Simulation summary

Q: What does r2SCAN give for L12 Co₃Ti in Pm3̄m, No. 221 ((110) in-plane biaxial strain of -2.4%) (remark: doubtful)?
A: The DOS near E_F (about ±0.2 eV) is 0.799 states/eV per atom, the average band velocity magnitude at E_F is 2.896 10⁵ m/s, the spin polarisation near the Fermi level is -91.55 %, the largest local spin magnetic moment μ_spin is 1.337 μB, the strain energy is 16.82 meV atom⁻¹ and the direction-averaged in-plane stress σ_ip (positive for tension) is -10.09 GPa.

Task: estimate the mBEEF result for Ni3Sn-type LaAl3 in P63/mmc (remark: doubtful).
Answer: DOS near E_F (about ±0.2 eV) 0.292 states/eV per atom